Simulation summary

At the HISS level, a near-interface V_Si at SiO₂/relaxed Si₀.₅Ge₀.₅(001) (0.8 Å into the Si0.5Ge0.5 from interface 2, at a site bonded to 1 Ge + 2 O + 1 Si) (remark: one site in one model; one charge is only metastable; includes a wider rearrangement of the stack; the same calculation in HSE06 missed its lab check) shows a +2/+1 trap level above the Si₀.₅Ge₀.₅ valence band edge of -0.29 eV.